| Formula | Symmetry | Case | Theory | Electron affinity [eV] |
|---|---|---|---|---|
| CuAlTe2 | Pm | sheet, 2 layers | r2SCAN+D3(BJ)+SOC | 3.3 |